Compound & Space group & System & Method & Remark & Result & experiment \\
\hline
clean TiN(100) surface & - & one impact of a neutral 50 eV Ar atom, normal incidence, impact line 1.08 Å from a top N atom and 1.12 Å from a Ti atom 0.2 Å below the top, slab at 0 K & RPBE on r2SCAN geometries & not checked against measurements; one trajectory, not a mean & lasting energy change (of the relaxed slab and whatever left it, at rest, over the untouched slab and the free projectile) 4.36 eV & - \\
α-cristobalite SiO2(101) surface with 4.9 single silanol groups per nm² & - & band of the Si-O stretch of O bonded to Ru and Si (mixed with the bend of CH bonded to two C and Ru; C-C stretch of CH bonded to two C and Ru; 2 modes per cell) at the reacting site before the step O-Ru(C5H5)* + H2O → O-Ru(OH)* + CpH (earlier: RuCp2 binds at O-H and loses Cp as CpH), computational cell 1.6 nm² in area & r2SCAN+rVV10 & - & mean length of the stretching bonds 1.592 Å; Cartesian force constant between the bond's two atoms (along the bond) 31.0 eV/Å²; share of the named motion in the band 37 % & - \\
entrance-channel complex of the gas-phase InH2F + AlH3 → InH3 + AlH2F exchange reaction & - & multiplicity: singlet & ωB97X-D3(BJ) & - & entropy at 298 K and 1 bar relative to the separated reactants -138.5 J/(mol K); In-Al distance (additional bond between the two reactants) 2.72 Å; In-Al Mayer bond order (additional bond between the two reactants) 0.34; H-Al distance (additional bond between the two reactants) 1.75 Å; H-Al Mayer bond order (additional bond between the two reactants) 0.53; total Hirshfeld charge on the first reactant's atoms 0.03 e & - \\
amorphous In-Ga oxide (In:Ga = 1:2) & - & Ga atom (bonded to 5 O; to 4 O without the defect; 3.61 Å from the defect) at interstitial H (charge -1; as H on metal; nearest metals In at 1.8 Å, In at 2.0 Å, Ga at 2.7 Å, Ga at 2.9 Å and Ga at 3.0 Å) & LAK on r2SCAN geometries & such values missed their lab check; a learned potential made the glass; usually not the lowest form at this charge & quadrupole coupling C_Q of ⁷¹Ga -9.7 MHz & - \\
monoclinic ZrO2 & P21/c & Mo on Zr's site, charge 0, spin 1, about C1 symmetry, nucleus: Mo with 7 O at 2.02 to 2.21 Å, part of the defect and with the most spin & PBEsol on HSE06 geometries & not checked against measurements & quadrupole coupling eQVzz/h of ⁹⁵Mo -3.87 MHz & - \\
hexagonal GaN & - & gallium-site germanium adjacent to gallium-site iron, charge 0, spin 2, about C1 symmetry, nucleus: N with 1 Ge at 1.83 Å, 2 Ga at 1.95 Å and 1 Fe at 2.10 Å, 2.1 Å from the atom with the most spin & DD-PBE0 on HSE06 geometries & - & isotropic ¹⁴N hyperfine coupling a 2.98 MHz; axial ¹⁴N hyperfine coupling b (A∥ = a + 2b) 0.60 MHz; quadrupole coupling eQVzz/h of ¹⁴N -1.75 MHz; net spin on the atom (in its Voronoi cell) 0.053 electrons & - \\
Ta diffusion along the (11-23)[1-100] symmetric tilt grain boundary in hcp Ru & - & - & PBEsol & the same calculation in r2SCAN missed its lab check; may depend on the cell's width & migration barrier of the Ta interstitial or interstitialcy (along [1-100]) 1.62 eV; migration barrier of the Ta interstitial or interstitialcy (along [11-2-2]) 1.62 eV & - \\
In-Ga-O in the amorphous phase (In:Ga at. ratio 2:1) & - & In atom (bonded to 6 O at 2.03 to 2.57 Å), melt-quench model no. 8, without defects & r2SCAN with semicore states & such values missed their lab check, which had only other elements; a learned potential made the glass & quadrupole coupling C_Q of ¹¹⁵In -415 MHz & - \\
amorphous Ta3N5 & - & reaction Ta-N + NH3 → Ta-NH2 + H-N of one molecule with one Ta-N bond, lowest found in a search over such bonds & PBE0-D3(BJ) on r2SCAN+rVV10 geometries & barely checked against measurements; a learned potential made the glass; probably about 0.2 eV too low, to judge by coupled cluster on molecules; the search is unsure in glasses with a metal; the molecule may have easier ways to react; the attacked bond doesn't fully break & transition-state energy (relative to the free gas and the empty glass) 0.17 eV & - \\
HfZrO4 & Pc & Al on Zr's site next to La on Hf's site, polar orthorhombic phase, Hf and Zr in alternate (001) planes, charge -2, atom: Hf with 7 O at 1.99 to 2.31 Å, 3.8 Å from the defect & r2SCAN ΔSCF & such values missed their lab check, which had only other elements; the frozen core may make Hf's shifts 10 to 20% too large & core-level Hf 4f binding-energy shift (relative to the perfect crystal) -0.55 eV; initial-state part of the Hf 4f shift (relative to the perfect crystal) -0.54 eV; final-state (screening) part of the Hf 4f shift (relative to the perfect crystal) -0.01 eV & - \\
adsorbate-free Cu(110) surface & - & ordered monolayer of the phosphonic acid C18H39O3P (R-PO(OH)2 → RPO3H* + ½ H2, R = octadecyl), 3.72 molecules per square nanometre, with 1 in the computational cell & r2SCAN+rVV10 on rev-vdW-DF2 geometries & this kind of calculation missed its lab check; such changes were mostly too negative; a thicker slab binds a little more weakly & change in work function on coating -0.65 eV & - \\
clean aluminum (111) surface & - & reaction CoCp(CO)2 → Co(C5H5)(CO)* + CO* (dissociative adsorption), slab model with a 1.10 nm² lateral cell & transition-state theory on rev-vdW-DF2//r2SCAN+rVV10 & r2SCAN+rVV10 missed its lab check on barriers; a higher saddle may lie on the way & log10 of the rate of crossing the barrier in s⁻¹ (from the gas at 1 Torr, per free site, 300 °C) 3.0; log10 of the rate of crossing the barrier in s⁻¹ (from the gas at 1 Torr, per free site, 400 °C) 2.6; log10 of the rate constant of crossing the barrier in s⁻¹ (from the adsorbed state, 100 °C) -1.3; log10 of the rate constant of crossing the barrier in s⁻¹ (from the adsorbed state, 200 °C) 1.7; log10 of the rate constant of crossing the barrier in s⁻¹ (from the adsorbed state, 300 °C) 3.7; log10 of the rate constant of crossing the barrier in s⁻¹ (from the adsorbed state, 400 °C) 5.1 & - \\
coherent, periodic (111) multilayer of perovskite-phase CaTiO3 and CaZrO3 & - & 1/1 cation-layer stacking, stress-free, P21/c symmetry, a_pc ≤ b_pc ≤ c_pc & PBEsol on r2SCAN+rVV10 geometries & this method missed its lab check & optical permittivity along a 5.34; optical permittivity along b 5.40; optical permittivity along c 5.40 & - \\
hydroxylated β-Ga2O3(010) with 5.8 terminal and 5.8 bridging OH/nm² & - & reaction O-H* + Ta(NMe2)5 → O-Ta(NMe2)4* + HNMe2 (first ligand exchange), slab model with a 1.37 nm² lateral cell & r2SCAN+rVV10 & - & H-N distance at the transition state (a bond that the reaction forms) 1.31 Å; Ta-O distance at the transition state (a bond that the reaction forms) 2.25 Å; O-H distance at the transition state (a bond that the reaction breaks) 1.20 Å; Ta-N distance at the transition state (a bond that the reaction breaks) 2.24 Å; lower bound on the transition state's imaginary frequency 873 cm-1 & - \\
4H-SiC & - & carbon-site chlorine, 4H polytype, C(h) site, q = -1, no phonon-carrier scattering, defect concentration 1×10²⁰ cm⁻³, directionally averaged & PBEsol (partly with r2SCAN force constants) + T-matrix and Boltzmann transport & the same calculation in r2SCAN missed its lab check on dopants that give free carriers; the defect's scattering is probably a little low; from a small supercell, whose images affect the defect strongly & lattice thermal conductivity at 300 K (free paths limited by boundaries to 20 nm) 22.1 W/(m K); lattice thermal conductivity at 300 K (free paths limited by boundaries to 100 nm) 43.7 W/(m K); lattice thermal conductivity at 300 K (free paths limited by boundaries to 1000 nm) 83.0 W/(m K) & - \\
RuSi & Pm-3m & Al solute, Δμ_i ≤ 0 and vacancy E_f ≥ 0 as the only bounds on the rich limits, no limits from other compounds & RPBE on r2SCAN geometries & the same calculation in r2SCAN missed its lab check & equilibrium activation energy of diffusion by Si vacancies, from its most stable site (Ru-rich) 2.41 eV; equilibrium activation energy of diffusion by Si vacancies, from its most stable site (Si-rich) 2.88 eV & - \\
wurtzite AlN & - & aluminum-site sodium, charge +1, spin 3/2, about C3v symmetry, nucleus: Al with 4 N at 1.87 to 1.91 Å, 1.91 Å from the atom with the most spin, mean of 3 alike & PBEsol on HSE06 geometries & the isotropic part lacks core polarization & isotropic ²⁷Al hyperfine coupling a -6.27 MHz; axial ²⁷Al hyperfine coupling b (A∥ = a + 2b) 0.32 MHz & - \\
elimination of one CH3CH(CH2)CH3 ligand from surface-bound Al(CH3CH(CH2)CH3)2(ethylcyclopentadienyl), leaving Al(CH3CH(CH2)CH3)(ethylcyclopentadienyl)* and CH3CH(CH2)CH3* on the Al-terminated (100) face of NiAl & - & - & harmonic transition-state theory on optB88-vdW//rev-vdW-DF2 & the same calculation in rev-vdW-DF2 missed its lab check on barriers; an adsorbate's ring lies on the surface, and has nearly left its metal; no saddle was found on the path & log10 of the backward rate constant in s⁻¹ (300 °C, per site at unit coverages) 6.9 & - \\
Co & P63/mmc & (40-41)-oriented surface, vicinal, unreconstructed, terrace plane: (10-10), terrace termination: short d_12, edge termination: lowest PBEsol energy, min. CN: 8 (Co) & LDA on rescaled PBEsol geometries & not checked against measurements & surface energy 3.06 J/m² & Co (phase not stated): mean surface energy = 1.95 J/m² (at melting point) \\
amorphous oxide with a metal composition of In:Ga:Zn = 1:4:1 & - & O atom (bonded to 3 Ga; 3.35 Å from the defect) at interstitial H (charge -1; as H on metal; nearest metals Ga at 1.6 Å, Ga at 1.8 Å, Zn at 2.8 Å, Ga at 3.1 Å and In at 3.2 Å) & r²SCAN & not checked against measurements; a learned potential made the glass; usually not the lowest form at this charge; without the cell's charged background, about 0.2 eV higher per unit of positive charge; with the core hole its sign may differ & initial-state O 1s binding-energy shift (relative to its element's mean in the defect-free film) 0.39 eV; initial-state O 1s binding-energy shift (relative to the same atom without the defect) -0.50 eV & - \\
the reaction HCOO* → CO2* + H* on Ir(100) & - & - & harmonic transition-state theory on rev-vdW-DF2 & this method missed its lab check on barriers & log10 of the forward rate constant in s⁻¹ (200 °C) 4.8; log10 of the forward rate constant in s⁻¹ (300 °C) 6.1; log10 of the forward rate constant in s⁻¹ (400 °C) 7.1; log10 of the backward rate constant in s⁻¹ (300 °C, per site at unit coverages) 5.9 & - \\
sapphire (Al2O3) & - & aluminum-site yttrium adjacent to aluminum-site carbon, ground-state configuration in each charge state & DD-r2SCAN & the supercell may bias an open shell's anisotropy; not checked against measurements & slope of the formation energy with tensile biaxial strain in the (001) plane (charge 0) -234 meV/%; slope of the formation energy with tensile strain under uniaxial stress along [100] (charge 0, minimum over orientations) -123 meV/%; slope of the formation energy with tensile strain under uniaxial stress along [100] (charge 0, maximum over orientations) -37 meV/% & - \\
amorphous InGaZnO4 with 6.9 OH/nm² & - & band of the Mo-Cl stretch of Cl bonded to Mo (mixed with the In-O stretch of OH bonded to Ga and In; one mode per cell) at the reacting site before the step O-H* + O-MoO2Cl* → (O)2MoO2* + HCl (earlier: MoO2Cl2 binds at O-H and loses Cl as HCl), computational cell 1.2 nm² in area & rev-vdW-DF2 & such values missed their lab check in r2SCAN+rVV10; one small patch, and a learned potential made the glass; less sure, as it couples to atoms that were held & harmonic wavenumber 385 cm-1 & - \\
the reaction 5 Ti(N(CH3)2)4(g) + 4 SiCl4(g) → Ti5Si4(s) + 20 CH3NCH2(g) + 2 H2(g) + 16 HCl(g) & - & - & ωB97M-V with measured sublimation enthalpies and rev-vdW-DF2's formation energy of the solid & this method missed its lab check & reaction enthalpy at 298 K 31.70 eV & - \\
N vacancy near the interface of SiO2 on Si3N4 (model 2) & - & 0.4 Å from interface 2 in a-SiO2, coordinated by 3 Si & r²SCAN & one site in one model; shallow levels aren't counted; includes a wider rearrangement of the stack; the defect moves or rebonds away from this site & stable charge with the Fermi level at the VBM of amorphous Si3N4 1 e; stable charge with the Fermi level at the CBM of amorphous Si3N4 -1 e & - \\
zinc-blende BN & - & boron-site beryllium adjacent to boron-site beryllium, charge -1, spin 1/2, about C2v symmetry, nucleus: N with 3 B at 1.53 to 1.55 Å and 1 Be at 1.68 Å, 2.6 Å from the atom with the most spin, mean of 2 alike & HSE06 & - & net p spin on the atom (in its PAW sphere) 0.085 electrons & - \\
clean GaAs (110) facet & - & neutral Te atom on As's site, slab model with a 1.35 nm² lateral cell & r2SCAN+rVV10 & - & Bader charge of the Te atom (in the top atomic layer) -0.52 e; Bader charge of the Te atom (in the second atomic layer) -0.54 e; Bader charge of the Te atom (in the third atomic layer) -0.57 e; Bader charge of the Te atom (in the fourth atomic layer) -0.56 e; Bader charge of the Te atom (in the sixth atomic layer) -0.56 e & - \\
hydroxylated m-HfO2(-111) surface with terminal OH, bridging OH and H2O coverages of 2.3, 2.3 and 2.3 nm⁻² & - & N atom (in C4H13N2Si; bonded to 2 C and Si, and to Hf of the surface) of the adsorbed product of the step O-H* + SiH(NMe2)3 → O-SiH(NMe2)2* + HNMe2, surface coverage 0.76 nm⁻² & PBEsol ΔSCF on r2SCAN+rVV10 geometries & not checked against measurements; the product may have lower forms & core-level N 1s binding-energy shift (relative to N bonded to 2 C and Si in gaseous SiH(NMe2)3) -0.15 eV & - \\
B4C & Cm & carbon-site selenium, at the 2a Wyckoff position, CN = 6 (B), d_avg = 1.74 Å, Δμ_i = 0 for all exchanged species, referenced to the pure elements & r2SCAN with HSE06 band edges & not converged with the cell's size; not checked against measurements & formation energy with Fermi level in mid gap 5.67 eV; most stable charge with Fermi level in mid gap 2 e & - \\
CuAl2 & I4/mcm & potassium diffusion by exchange with a vacancy, substitutional on the Al site, paired with V_Al & r²SCAN & not checked against measurements & solute-vacancy binding energy (positive if they attract) 1.40 eV & - \\
amorphous In-Ga-Zn oxide (In:Ga:Zn = 3:1:1) & - & O atom (bonded to 3 In and 1 Zn; 3.38 Å from the defect) at interstitial H (charge -1; as H on metal; nearest metals Zn at 1.6 Å, In at 2.3 Å, In at 2.6 Å, Zn at 3.7 Å and Ga at 3.7 Å) & r²SCAN & not checked against measurements; a learned potential made the glass; usually not the lowest form at this charge; includes a lasting rearrangement of the glass; without the cell's charged background, about 0.2 eV higher per unit of positive charge; with the core hole its sign may differ & initial-state O 1s binding-energy shift (relative to its element's mean in the defect-free film) 0.19 eV; initial-state O 1s binding-energy shift (relative to the same atom without the defect) -0.18 eV & - \\
Zn2SnO4 (P4122) with Mo on 12.5% of the Zn sites (3.1×10²¹ cm⁻³) & - & periodic array of neutral dopants, site beside 6 O, at the undoped r2SCAN lattice, no spin-orbit coupling & r²SCAN & not checked against measurements; the valence band edge is ill-defined & mean energy of the minority-spin Mo d level in the conduction band (above the valence band edge) 4.72 eV; bottom of the minority-spin Mo d level in the conduction band (above the valence band edge) 4.16 eV; top of the minority-spin Mo d level in the conduction band (above the valence band edge) 5.21 eV; filling of the minority-spin Mo d level in the conduction band 0.0 %; share on Mo of the minority-spin Mo d level in the conduction band 67 % & - \\